Computed values

[PBEsol+SOC] HAlSO₅ (C2/c), germanium substitutional on aluminum (GeAl), 1 in 4: net spin magnetic moment per cell = 1 Bohr magnetons, maximum spin magnetic moment on a single atom = 0.377 Bohr magnetons, maximum absolute local orbital moment = 0.000 Bohr magnetons
[r2SCAN+rVV10] SnSr₂O₄ (P4₂/ncm), vanadium substitutional on tin, 1 in 4: net spin magnetic moment per cell = 1 Bohr magnetons, maximum spin magnetic moment on a single atom = 0.847 Bohr magnetons
[r2SCAN+D3(BJ)-ATM] Al₄N₃P (Pm), neutral nitrogen vacancy (VN) (site 2 of 3), 32-atom cell: net spin magnetic moment per cell = 1 Bohr magnetons, maximum spin magnetic moment on a single atom = 0.078 Bohr magnetons
[PBEsol] reidite (ZrSiO₄) (I4₁/a), iron substitutional on silicon (FeSi), 1 in 8: net spin magnetic moment per cell = 4 Bohr magnetons, maximum spin magnetic moment on a single atom = 2.847 Bohr magnetons